r2SCAN+D3(BJ) run on CdKRbO2 in I4mm (remark: doubtful: it includes the strain energy of another functional's geometry) finished: ΔHf = -1.24 eV per atom
MACE-MPA-0 (machine-learned potential) run on Au8PtNi in P4/m finished: ΔHf = 0.05 eV per atom
LAK run on Al3InP2As2 in Pmm2 (remark: doubtful: it includes the strain energy of another functional's geometry) finished: ΔHf = -0.59 eV per atom
AM05+SOC run on GePb2Si2C4Sn in P1 (remark: doubtful: it includes the strain energy of another functional's geometry) finished: ΔHf = 0.73 eV per atom
RPA@r2SCAN run on GaAl4P2N3 in C2 finished: ΔHf = -0.96 eV per atom
optB88-vdW run on Mg2GeSiN4 in I-4 finished: ΔHf = -1.14 eV per atom
GGA-PBEsol run on Sr3Ba3O2S4 in Cm finished: ΔHf = -2.26 eV per atom
optB88-vdW run on Au2In in Fd-3m finished: ΔHf = -0.04 eV per atom
r²SCAN run on Al3Ni2Rh in P4/mmm finished: ΔHf = -0.83 eV per atom
r²SCAN run on CuLiHf4 in Cmmm finished: ΔHf = 0.00 eV per atom
DFT-LDA run on IrNb in P21/m finished: ΔHf = -0.53 eV per atom
DFT-LDA run on CaGeF6 in R-3 (remark: doubtful: it includes the strain energy of another functional's geometry) finished: ΔHf = -3.26 eV per atom
r2SCAN+D3(BJ)-ATM run on ZnAl2GeN4 in I-4 finished: ΔHf = -1.00 eV per atom
DFT-LDA run on HfZrNi4B4 in Cmmm (remark: doubtful: it includes the strain energy of another functional's geometry) finished: ΔHf = -0.71 eV per atom
r²SCAN run on K3In2I5 in C2/m finished: ΔHf = -1.34 eV per atom
r²SCAN run on Lu2PdAl6 in P-3m1 finished: ΔHf = -0.55 eV per atom